Relaxed structures from a DFT study of SiH(CH3)3 adsorbed on Mo(110) precovered with 2.3 (Cp) per nm²

They can include metastable forms and reference structures, such as a clean host or a free molecule. Learned potentials proposed many of the starting structures, and made any amorphous part.

A slab (C23H30Mo100Si), relaxed in rev-vdW-DF2 with the first 50 atoms held:
154
Lattice="13.6343 0 0 -4.5448 12.8545 0 0 0 27.5" pbc="T T F"
Mo 0 0 6
Mo 2.727 0 6
Mo 5.454 0 6
Mo 8.181 0 6
Mo 10.907 0 6
Mo -0.909 2.571 6
Mo 1.818 2.571 6
Mo 4.545 2.571 6
Mo 7.272 2.571 6
Mo 9.998 2.571 6
Mo -1.818 5.142 6
Mo 0.909 5.142 6
Mo 3.636 5.142 6
Mo 6.363 5.142 6
Mo 9.089 5.142 6
Mo -2.727 7.713 6
Mo 0 7.713 6
Mo 2.727 7.713 6
Mo 5.454 7.713 6
Mo 8.181 7.713 6
Mo -3.636 10.284 6
Mo -0.909 10.284 6
Mo 1.818 10.284 6
Mo 4.545 10.284 6
Mo 7.272 10.284 6
Mo 0.909 1.286 8.226
Mo 3.636 1.286 8.226
Mo 6.363 1.286 8.226
Mo 9.089 1.286 8.226
Mo 11.816 1.286 8.226
Mo 0 3.856 8.226
Mo 2.727 3.856 8.226
Mo 5.454 3.856 8.226
Mo 8.181 3.856 8.226
Mo 10.907 3.856 8.226
Mo -0.909 6.427 8.226
Mo 1.818 6.427 8.226
Mo 4.545 6.427 8.226
Mo 7.272 6.427 8.226
Mo 9.999 6.427 8.226
Mo -1.818 8.998 8.226
Mo 0.909 8.998 8.226
Mo 3.636 8.998 8.226
Mo 6.363 8.998 8.226
Mo 9.089 8.998 8.226
Mo -2.727 11.569 8.226
Mo 0 11.569 8.226
Mo 2.727 11.569 8.226
Mo 5.454 11.569 8.226
Mo 8.181 11.569 8.226
Mo 2.719 0.029 10.424
Mo 4.539 2.57 10.421
Mo 12.706 2.557 10.447
Mo 0.907 5.139 10.41
Mo 6.38 5.153 10.443
Mo 5.464 7.715 10.436
Mo 8.19 7.72 10.403
Mo -3.622 10.301 10.433
Mo 3.641 12.849 10.424
Mo 6.355 12.843 10.447
Mo 9.084 12.853 10.444
Mo 1.804 2.586 10.459
Mo 7.269 2.572 10.482
Mo 9.989 2.575 10.464
Mo -1.791 5.134 10.453
Mo 3.642 5.135 10.48
Mo 9.119 5.133 10.464
Mo -0.009 7.721 10.489
Mo 2.729 7.712 10.481
Mo 10.893 7.717 10.46
Mo -0.892 10.289 10.472
Mo 1.815 10.265 10.455
Mo 4.519 10.284 10.453
Mo 7.267 10.277 10.474
Mo 0.923 12.834 10.474
Mo 3.614 1.294 12.549
Mo 2.732 3.882 12.55
Mo 10.048 6.377 12.538
Mo 6.309 8.992 12.539
Mo -0.023 11.602 12.53
Mo 0.885 1.295 12.644
Mo 6.297 1.298 12.562
Mo 11.855 1.328 12.594
Mo 7.259 6.4 12.572
Mo -0.925 6.453 12.564
Mo 1.834 6.475 12.642
Mo 3.691 8.946 12.565
Mo -2.759 11.558 12.617
Mo 9.054 1.257 12.668
Mo 5.447 3.81 12.721
Mo 10.942 3.826 12.715
Mo 0.049 3.897 12.657
Mo 8.205 3.911 12.696
Mo 4.598 6.409 12.699
Mo 9.052 8.945 12.671
Mo -1.873 9.03 12.674
Mo 8.207 11.526 12.655
Mo 2.764 11.6 12.716
Mo 5.462 11.558 12.665
Mo 0.883 8.959 12.783
H 2.341 9.92 13.575
H 0.145 9.857 14.544
C 7.423 0.563 14.639
C 12.914 1.56 14.633
C 11.754 2.525 14.633
C 7.42 5.373 14.628
C 6.167 6.213 14.631
C -2.641 10.368 14.635
C -3.865 11.247 14.636
C 0.498 2.393 14.722
C -1.298 3.884 14.746
C -3.134 8.969 14.722
C 8.601 10.331 14.717
C 8.784 1.09 14.821
C 6.972 3.964 14.75
C 5.032 5.266 14.759
C 4.275 11.573 14.818
C 5.109 12.771 14.789
H 6.534 1.162 14.911
C 0.129 3.77 14.903
C 9.063 8.972 14.9
C 2.873 11.975 14.871
C 5.541 3.927 14.951
H 1.457 2.021 15.1
Si 1.724 7.634 15.057
H -2.534 8.153 15.135
H 4.109 8.621 15.115
H 7.637 10.639 15.135
H 7.606 3.2 15.201
H 11.787 4.727 15.173
H 4.063 5.548 15.177
H 8.273 5.711 15.227
H 6.164 7.133 15.225
H 4.624 10.632 15.238
H 6.113 12.788 15.213
H 12.837 0.671 15.268
H 10.902 2.274 15.268
H 0.776 4.529 15.32
C 0.516 9.141 15.346
H -1.802 10.678 15.264
H -3.841 12.13 15.281
H 9.014 1.962 15.435
H 8.5 8.187 15.402
H 5.003 3.133 15.466
H 2.116 11.466 15.467
C 3.374 8.228 15.844
H -0.401 8.748 15.805
H 1.02 9.807 16.063
H 0.017 6.239 16.358
H 3.871 7.389 16.358
C 1.055 6.571 16.506
H 3.184 9.009 16.601
H 1.682 5.691 16.712
H 1.081 7.207 17.408

A slab (C23H30Mo100Si), relaxed in rev-vdW-DF2 with the first 50 atoms held:
154
Lattice="13.6343 0 0 -4.5448 12.8545 0 0 0 27.5" pbc="T T F"
Mo 0 0 6
Mo 2.727 0 6
Mo 5.454 0 6
Mo 8.181 0 6
Mo 10.907 0 6
Mo -0.909 2.571 6
Mo 1.818 2.571 6
Mo 4.545 2.571 6
Mo 7.272 2.571 6
Mo 9.998 2.571 6
Mo -1.818 5.142 6
Mo 0.909 5.142 6
Mo 3.636 5.142 6
Mo 6.363 5.142 6
Mo 9.089 5.142 6
Mo -2.727 7.713 6
Mo 0 7.713 6
Mo 2.727 7.713 6
Mo 5.454 7.713 6
Mo 8.181 7.713 6
Mo -3.636 10.284 6
Mo -0.909 10.284 6
Mo 1.818 10.284 6
Mo 4.545 10.284 6
Mo 7.272 10.284 6
Mo 0.909 1.286 8.226
Mo 3.636 1.286 8.226
Mo 6.363 1.286 8.226
Mo 9.089 1.286 8.226
Mo 11.816 1.286 8.226
Mo 0 3.856 8.226
Mo 2.727 3.856 8.226
Mo 5.454 3.856 8.226
Mo 8.181 3.856 8.226
Mo 10.907 3.856 8.226
Mo -0.909 6.427 8.226
Mo 1.818 6.427 8.226
Mo 4.545 6.427 8.226
Mo 7.272 6.427 8.226
Mo 9.999 6.427 8.226
Mo -1.818 8.998 8.226
Mo 0.909 8.998 8.226
Mo 3.636 8.998 8.226
Mo 6.363 8.998 8.226
Mo 9.089 8.998 8.226
Mo -2.727 11.569 8.226
Mo 0 11.569 8.226
Mo 2.727 11.569 8.226
Mo 5.454 11.569 8.226
Mo 8.181 11.569 8.226
Mo 2.721 0.028 10.429
Mo 13.632 0.001 10.444
Mo 4.543 2.564 10.422
Mo 12.709 2.56 10.45
Mo 6.381 5.148 10.442
Mo 0.913 5.153 10.435
Mo 5.457 7.717 10.444
Mo 8.188 7.722 10.405
Mo -3.621 10.299 10.432
Mo 1.817 10.266 10.441
Mo 4.52 10.287 10.441
Mo 3.643 12.848 10.428
Mo 6.357 12.844 10.446
Mo 1.805 2.588 10.467
Mo 7.275 2.569 10.485
Mo 9.99 2.573 10.466
Mo -1.791 5.131 10.459
Mo 3.658 5.13 10.479
Mo 9.118 5.132 10.465
Mo -0.017 7.724 10.47
Mo 2.727 7.707 10.477
Mo 10.891 7.717 10.464
Mo -0.898 10.291 10.466
Mo 7.27 10.278 10.473
Mo 0.92 12.834 10.47
Mo 2.744 3.865 12.547
Mo 10.047 6.379 12.539
Mo 6.299 8.988 12.542
Mo 3.628 1.275 12.551
Mo 6.303 1.275 12.564
Mo 11.855 1.318 12.594
Mo 1.821 6.436 12.556
Mo 7.259 6.397 12.569
Mo -0.913 6.454 12.57
Mo 3.659 8.96 12.57
Mo -2.747 11.554 12.61
Mo -0.001 11.558 12.556
Mo 9.061 1.245 12.682
Mo 0.884 1.306 12.655
Mo 5.445 3.816 12.717
Mo 10.936 3.826 12.718
Mo 0.044 3.9 12.694
Mo 8.194 3.897 12.697
Mo 4.595 6.434 12.712
Mo -1.855 9.024 12.68
Mo 0.904 9.011 12.69
Mo 9.05 8.952 12.671
Mo 5.455 11.55 12.651
Mo 8.215 11.531 12.651
Mo 2.736 11.557 12.683
C 7.368 0.458 14.616
C 12.926 1.558 14.634
C 11.741 2.49 14.642
C 7.419 5.369 14.628
C 6.181 6.229 14.638
C -2.612 10.357 14.626
C -3.821 11.254 14.639
C 0.491 2.426 14.727
C 6.952 3.965 14.748
C -3.128 8.966 14.71
H 0.684 9.315 14.67
C 8.631 10.358 14.72
C 8.732 0.983 14.819
C -1.349 3.862 14.764
C 5.032 5.303 14.769
C 4.208 11.456 14.788
C 2.812 11.865 14.844
C 5.053 12.655 14.768
H 6.479 1.055 14.902
C 0.083 3.794 14.936
C 5.518 3.952 14.948
C 9.07 8.99 14.898
H 1.454 2.073 15.114
H -2.538 8.139 15.113
H 7.671 10.681 15.138
H 7.575 3.186 15.191
H 11.707 4.688 15.187
H 4.074 5.605 15.203
H 8.28 5.694 15.223
H 6.192 7.154 15.224
H 4.558 10.502 15.183
H -1.753 10.655 15.233
H 6.049 12.664 15.217
H 12.87 0.667 15.268
H 10.886 2.211 15.261
H -0.142 6.55 15.348
H -3.782 12.141 15.278
H 0.695 4.552 15.419
H 8.499 8.214 15.405
H 2.037 11.338 15.396
H 8.949 1.818 15.491
H 4.969 3.163 15.46
H 3.156 7.732 15.595
Si 0.902 8.687 16.072
C -0.144 7.141 16.278
C 2.714 8.339 16.399
H -1.185 7.391 16.531
H 3.289 9.274 16.475
H 0.257 6.514 17.091
H -0.794 10.186 17.149
H 0.81 10.963 17.158
C 0.284 10.004 17.268
H 2.819 7.799 17.356
H 0.449 9.651 18.3

A slab (C23H30Mo100Si), relaxed in rev-vdW-DF2 with the first 50 atoms held:
154
Lattice="13.6343 0 0 -4.5448 12.8545 0 0 0 27.5" pbc="T T F"
Mo 0 0 6
Mo 2.727 0 6
Mo 5.454 0 6
Mo 8.181 0 6
Mo 10.907 0 6
Mo -0.909 2.571 6
Mo 1.818 2.571 6
Mo 4.545 2.571 6
Mo 7.272 2.571 6
Mo 9.998 2.571 6
Mo -1.818 5.142 6
Mo 0.909 5.142 6
Mo 3.636 5.142 6
Mo 6.363 5.142 6
Mo 9.089 5.142 6
Mo -2.727 7.713 6
Mo 0 7.713 6
Mo 2.727 7.713 6
Mo 5.454 7.713 6
Mo 8.181 7.713 6
Mo -3.636 10.284 6
Mo -0.909 10.284 6
Mo 1.818 10.284 6
Mo 4.545 10.284 6
Mo 7.272 10.284 6
Mo 0.909 1.286 8.226
Mo 3.636 1.286 8.226
Mo 6.363 1.286 8.226
Mo 9.089 1.286 8.226
Mo 11.816 1.286 8.226
Mo 0 3.856 8.226
Mo 2.727 3.856 8.226
Mo 5.454 3.856 8.226
Mo 8.181 3.856 8.226
Mo 10.907 3.856 8.226
Mo -0.909 6.427 8.226
Mo 1.818 6.427 8.226
Mo 4.545 6.427 8.226
Mo 7.272 6.427 8.226
Mo 9.999 6.427 8.226
Mo -1.818 8.998 8.226
Mo 0.909 8.998 8.226
Mo 3.636 8.998 8.226
Mo 6.363 8.998 8.226
Mo 9.089 8.998 8.226
Mo -2.727 11.569 8.226
Mo 0 11.569 8.226
Mo 2.727 11.569 8.226
Mo 5.454 11.569 8.226
Mo 8.181 11.569 8.226
Mo 10.91 0.016 10.448
Mo -0.907 2.575 10.444
Mo 4.537 2.561 10.403
Mo -1.811 5.136 10.428
Mo 3.629 5.142 10.442
Mo 6.363 5.122 10.442
Mo 0.891 5.173 10.442
Mo 0.008 7.716 10.43
Mo 8.194 7.715 10.425
Mo 4.538 10.271 10.434
Mo 9.977 10.277 10.439
Mo -1.829 12.833 10.437
Mo 9.087 12.853 10.444
Mo 5.439 0.012 10.465
Mo 7.286 2.545 10.465
Mo 1.819 2.583 10.463
Mo 9.992 2.576 10.466
Mo 9.093 5.141 10.486
Mo -2.699 7.708 10.478
Mo 2.732 7.716 10.474
Mo 5.479 7.695 10.473
Mo -0.908 10.265 10.488
Mo 1.811 10.31 10.458
Mo 7.257 10.284 10.462
Mo 3.652 12.843 10.451
Mo 6.413 1.257 12.543
Mo 2.706 3.93 12.531
Mo 6.369 8.977 12.544
Mo 11.784 1.217 12.605
Mo 0.943 1.273 12.642
Mo 0.004 3.844 12.642
Mo 5.475 3.884 12.561
Mo 1.843 6.437 12.573
Mo 9.99 6.472 12.572
Mo -1.797 9.005 12.597
Mo 3.645 8.963 12.558
Mo 9.111 9.012 12.556
Mo -2.723 11.612 12.634
Mo 2.695 11.581 12.567
Mo 9.115 1.265 12.707
Mo 3.661 1.362 12.651
Mo 8.136 3.825 12.699
Mo 10.927 3.891 12.676
Mo -0.89 6.415 12.691
Mo 4.555 6.386 12.71
Mo 7.311 6.452 12.717
Mo 0.898 9.054 12.742
Mo 5.426 11.507 12.663
Mo -0.075 11.596 12.72
Mo 8.156 11.585 12.661
H 2.399 9.9 13.687
C 11.874 0.07 14.63
C 10.609 0.897 14.631
C 6.493 4.073 14.622
C 5.264 4.948 14.628
C 11.1 5.659 14.618
C -1.548 11.985 14.625
C -2.805 12.822 14.623
C 4.133 0.089 14.697
C 2.188 1.381 14.699
C 6.888 11.509 14.717
C 4.939 12.793 14.738
C -1.224 3.741 14.773
C 11.024 4.202 14.821
C -0.344 4.905 14.798
C 7.655 4.988 14.751
C -1.155 6.11 14.842
C 5.747 6.342 14.764
C 3.622 1.43 14.876
C 7.181 6.341 14.95
H 10.262 6.32 14.918
C 5.458 11.459 14.908
H 1.561 2.179 15.112
H 7.527 10.711 15.11
H 0.563 12.674 15.105
H 8.51 0.216 15.152
H -0.925 2.779 15.189
H 6.475 3.154 15.219
H 4.398 4.628 15.216
H 8.592 4.666 15.208
H 0.662 4.865 15.219
H 5.131 7.138 15.195
H 12.685 0.403 15.287
H 10.595 1.78 15.272
H -1.543 11.109 15.273
H -3.617 12.493 15.278
H 4.16 2.237 15.371
H 10.274 3.718 15.45
H 1.563 6.751 15.386
H -0.899 6.971 15.447
Si 0.654 9.167 15.388
H 4.914 10.632 15.36
H 7.736 7.122 15.467
H -1.912 8.876 15.727
H 2.777 7.946 15.863
H 2.452 10.915 15.871
C 1.715 7.672 15.971
C -1.02 9.046 16.354
C 1.538 10.559 16.372
H 0.89 11.424 16.574
H -1.185 9.978 16.918
H 1.519 7.448 17.036
H -0.978 8.235 17.1
H 1.832 10.149 17.354

A slab (C23H30Mo100Si), relaxed in rev-vdW-DF2 with the first 50 atoms held:
154
Lattice="13.6343 0 0 -4.5448 12.8545 0 0 0 27.5" pbc="T T F"
Mo 0 0 6
Mo 2.727 0 6
Mo 5.454 0 6
Mo 8.181 0 6
Mo 10.907 0 6
Mo -0.909 2.571 6
Mo 1.818 2.571 6
Mo 4.545 2.571 6
Mo 7.272 2.571 6
Mo 9.998 2.571 6
Mo -1.818 5.142 6
Mo 0.909 5.142 6
Mo 3.636 5.142 6
Mo 6.363 5.142 6
Mo 9.089 5.142 6
Mo -2.727 7.713 6
Mo 0 7.713 6
Mo 2.727 7.713 6
Mo 5.454 7.713 6
Mo 8.181 7.713 6
Mo -3.636 10.284 6
Mo -0.909 10.284 6
Mo 1.818 10.284 6
Mo 4.545 10.284 6
Mo 7.272 10.284 6
Mo 0.909 1.286 8.226
Mo 3.636 1.286 8.226
Mo 6.363 1.286 8.226
Mo 9.089 1.286 8.226
Mo 11.816 1.286 8.226
Mo 0 3.856 8.226
Mo 2.727 3.856 8.226
Mo 5.454 3.856 8.226
Mo 8.181 3.856 8.226
Mo 10.907 3.856 8.226
Mo -0.909 6.427 8.226
Mo 1.818 6.427 8.226
Mo 4.545 6.427 8.226
Mo 7.272 6.427 8.226
Mo 9.999 6.427 8.226
Mo -1.818 8.998 8.226
Mo 0.909 8.998 8.226
Mo 3.636 8.998 8.226
Mo 6.363 8.998 8.226
Mo 9.089 8.998 8.226
Mo -2.727 11.569 8.226
Mo 0 11.569 8.226
Mo 2.727 11.569 8.226
Mo 5.454 11.569 8.226
Mo 8.181 11.569 8.226
Mo 2.745 0.012 10.444
Mo 10.913 0.007 10.428
Mo 4.533 2.6 10.438
Mo 7.262 2.561 10.444
Mo 0.895 5.123 10.438
Mo 9.095 5.163 10.444
Mo -2.696 7.711 10.438
Mo 2.72 7.703 10.409
Mo 4.532 10.266 10.447
Mo 9.991 10.271 10.444
Mo 5.471 0.005 10.464
Mo 1.81 2.571 10.457
Mo 9.98 2.58 10.475
Mo 12.714 2.555 10.451
Mo -1.815 5.136 10.46
Mo 6.384 5.126 10.458
Mo 3.627 5.16 10.461
Mo 0.02 7.71 10.462
Mo 5.469 7.697 10.463
Mo 8.18 7.729 10.465
Mo -0.93 10.3 10.456
Mo 1.798 10.293 10.463
Mo 7.25 10.296 10.476
Mo -4.53 12.839 10.476
Mo 3.655 12.839 10.476
Mo 6.378 1.279 12.549
Mo 9.09 1.271 12.544
Mo 4.602 6.413 12.534
Mo -1.81 8.966 12.546
Mo 0.873 9.047 12.536
Mo 8.168 11.564 12.544
Mo 3.613 1.275 12.603
Mo 11.814 1.282 12.553
Mo 5.417 3.848 12.556
Mo 0.013 3.877 12.631
Mo 9.998 6.404 12.616
Mo 3.656 9.027 12.58
Mo 9.083 9.01 12.552
Mo 0.939 1.251 12.671
Mo 8.152 3.83 12.695
Mo 2.685 3.888 12.664
Mo 10.867 3.875 12.674
Mo -0.865 6.403 12.671
Mo 7.312 6.435 12.71
Mo 1.852 6.476 12.664
Mo 6.324 8.982 12.715
Mo -2.741 11.53 12.705
Mo 2.725 11.526 12.716
Mo -0.006 11.61 12.712
Mo 5.475 11.598 12.717
C 3.771 0.129 14.637
C 2.547 1.006 14.642
C 1.164 4.189 14.638
C -0.066 5.06 14.641
C 8.848 6.159 14.643
C 4.722 9.23 14.639
C 3.49 10.101 14.64
C 2.326 5.112 14.718
C 7.696 5.226 14.734
C 10.085 5.302 14.658
C 0.42 6.462 14.724
C 1.383 0.094 14.753
C 9.618 3.897 14.751
C 5.88 10.149 14.762
C 3.97 11.499 14.765
C -1.264 11.588 14.752
C 8.185 3.877 14.927
C 1.854 6.466 14.903
C -2.697 11.594 14.945
C 5.405 11.501 14.954
H 3.301 4.804 15.11
H 6.723 5.527 15.133
H -0.191 7.276 15.128
H 0.416 0.414 15.157
H 4.635 0.449 15.229
H 10.24 3.091 15.153
H 8.85 7.071 15.248
H 4.706 8.312 15.237
H 2.63 9.779 15.237
H 6.84 9.833 15.185
H -0.652 10.779 15.164
H 3.353 12.299 15.189
H 2.577 1.911 15.251
H 1.144 3.305 15.283
H -0.892 4.749 15.288
H 10.918 5.628 15.286
H 7.623 3.07 15.392
H 2.419 7.262 15.386
H -3.263 10.805 15.435
H 5.962 12.289 15.456
H 5.055 3.218 15.657
Si 5.098 3.142 17.168
H 5.878 0.765 17.251
H 7.265 1.879 17.319
H 2.983 1.846 17.524
H 2.653 3.597 17.471
H 6.785 4.957 17.529
H 5.135 5.622 17.479
C 6.231 1.723 17.664
C 3.364 2.834 17.826
C 5.744 4.777 17.836
H 6.26 1.621 18.761
H 3.369 2.869 18.927
H 5.709 4.784 18.937

A slab (C23H30Mo100Si), relaxed in rev-vdW-DF2 with the first 50 atoms held:
154
Lattice="13.6343 0 0 -4.5448 12.8545 0 0 0 27.5" pbc="T T F"
Mo 0 0 6
Mo 2.727 0 6
Mo 5.454 0 6
Mo 8.181 0 6
Mo 10.907 0 6
Mo -0.909 2.571 6
Mo 1.818 2.571 6
Mo 4.545 2.571 6
Mo 7.272 2.571 6
Mo 9.998 2.571 6
Mo -1.818 5.142 6
Mo 0.909 5.142 6
Mo 3.636 5.142 6
Mo 6.363 5.142 6
Mo 9.089 5.142 6
Mo -2.727 7.713 6
Mo 0 7.713 6
Mo 2.727 7.713 6
Mo 5.454 7.713 6
Mo 8.181 7.713 6
Mo -3.636 10.284 6
Mo -0.909 10.284 6
Mo 1.818 10.284 6
Mo 4.545 10.284 6
Mo 7.272 10.284 6
Mo 0.909 1.286 8.226
Mo 3.636 1.286 8.226
Mo 6.363 1.286 8.226
Mo 9.089 1.286 8.226
Mo 11.816 1.286 8.226
Mo 0 3.856 8.226
Mo 2.727 3.856 8.226
Mo 5.454 3.856 8.226
Mo 8.181 3.856 8.226
Mo 10.907 3.856 8.226
Mo -0.909 6.427 8.226
Mo 1.818 6.427 8.226
Mo 4.545 6.427 8.226
Mo 7.272 6.427 8.226
Mo 9.999 6.427 8.226
Mo -1.818 8.998 8.226
Mo 0.909 8.998 8.226
Mo 3.636 8.998 8.226
Mo 6.363 8.998 8.226
Mo 9.089 8.998 8.226
Mo -2.727 11.569 8.226
Mo 0 11.569 8.226
Mo 2.727 11.569 8.226
Mo 5.454 11.569 8.226
Mo 8.181 11.569 8.226
Mo 2.744 0.012 10.445
Mo 10.913 0.007 10.428
Mo 4.533 2.599 10.436
Mo 7.263 2.56 10.444
Mo 0.895 5.122 10.438
Mo 9.095 5.163 10.446
Mo -2.696 7.711 10.439
Mo 2.72 7.703 10.407
Mo 4.531 10.266 10.446
Mo 9.991 10.272 10.444
Mo 5.469 0.006 10.464
Mo 1.81 2.571 10.46
Mo 9.98 2.58 10.475
Mo 12.714 2.555 10.453
Mo -1.815 5.137 10.461
Mo 6.385 5.128 10.455
Mo 3.628 5.159 10.459
Mo 0.02 7.71 10.461
Mo 5.47 7.697 10.463
Mo 8.18 7.729 10.466
Mo -0.931 10.3 10.456
Mo 1.796 10.293 10.462
Mo 7.25 10.296 10.477
Mo -4.529 12.839 10.477
Mo 3.655 12.839 10.475
Mo 6.375 1.284 12.549
Mo 9.091 1.272 12.544
Mo 5.42 3.854 12.544
Mo 4.604 6.411 12.535
Mo -1.813 8.964 12.548
Mo 0.873 9.046 12.534
Mo 8.167 11.564 12.546
Mo 3.613 1.278 12.614
Mo 11.816 1.282 12.553
Mo 0.015 3.877 12.632
Mo 9.996 6.403 12.619
Mo 3.654 9.026 12.576
Mo 9.081 9.01 12.553
Mo 0.941 1.251 12.676
Mo 8.149 3.826 12.7
Mo 2.69 3.887 12.667
Mo 10.866 3.877 12.676
Mo -0.863 6.401 12.669
Mo 7.313 6.433 12.714
Mo 1.857 6.473 12.659
Mo 6.324 8.984 12.716
Mo -2.741 11.53 12.705
Mo 2.721 11.528 12.711
Mo -0.007 11.611 12.711
Mo 5.472 11.599 12.716
C 3.775 0.123 14.646
C 1.156 4.194 14.64
C -0.065 5.078 14.636
C 8.841 6.145 14.639
C 4.707 9.235 14.636
C 3.474 10.103 14.635
C 2.551 0.999 14.657
C 2.327 5.105 14.719
C 7.692 5.212 14.747
C 10.082 5.291 14.653
C 0.438 6.476 14.711
C -1.259 11.58 14.75
C 1.387 0.085 14.755
C 9.616 3.886 14.751
C 5.862 10.157 14.757
C 3.95 11.502 14.761
C 8.183 3.865 14.939
C 1.871 6.465 14.896
C -2.692 11.585 14.941
C 5.384 11.508 14.951
H 3.295 4.79 15.121
H -0.161 7.298 15.11
H 0.418 0.4 15.159
H 4.637 0.437 15.243
H 10.24 3.083 15.155
H 6.725 5.513 15.16
H 8.842 7.053 15.247
H 4.695 8.319 15.237
H 2.612 9.779 15.228
H 6.819 9.847 15.184
H -0.646 10.769 15.154
H 3.33 12.3 15.183
H 2.579 1.895 15.284
H 1.129 3.312 15.287
H -0.893 4.781 15.287
H 10.907 5.619 15.292
H 7.63 3.064 15.425
H 2.442 7.256 15.38
H -3.259 10.792 15.422
H 5.94 12.296 15.456
H -2.223 8.189 15.784
H 8.647 9.191 16.069
C -2.018 8.357 16.858
H -1.593 9.368 16.964
H -1.253 7.633 17.179
C 8.717 9.317 17.163
H 8.952 10.375 17.362
H 7.724 9.107 17.59
H 9.564 6.764 17.781
Si 10.042 8.184 17.872
C 10.369 8.603 19.674
H -2.905 9.639 19.775
H -2.503 7.939 20.107
H 9.456 8.505 20.28
